MgS2O7 (space group P-1), C on the O site, site 2i at 0.22 0.52 0.86 | r2SCAN with HSE06 band edges | zero-phonon line for hole capture in charge state -1 4.42 eV | relaxation energy for hole capture in charge state -1 2.19 eV | emission maximum assuming radiative hole capture by a center of charge -1 2.23 eV | full width at half maximum of the emission band at 300 K for hole capture at charge -1 0.90 eV
Tm2ReB6(100) surface (space group Pbam), outermost layer B, subsurface half a layer of B and Tm | r2SCAN | vertical relaxation of surface boron (negative towards the centre of the slab) -0.31 Å